borophosphosilicate glass with three B and two P to 14 Si (modelled as Si28B6P4O75), reaction B-O + NH3 → B-NH2 + H-O of one molecule with one B-O bond, at one 1.37 Å bond picked for a low transition state, with the attacked B bonded to 3 O, and the leaving O to 1 B and 1 Si at an angle of 144° to the bond, at the transition state | r²SCAN+rVV10 (remark: the glass is a bond-switching model; other bonds change too; the highest of 3 saddles) | interatomic distance from the attacked B center to the leaving-group O 2.25 Å | B···N separation of the attacked centre and the guest molecule's N 1.56 Å | interatomic distance between the reacting molecule's N and the migrating H 1.03 Å | d(O_leaving–H_transferred) 2.15 Å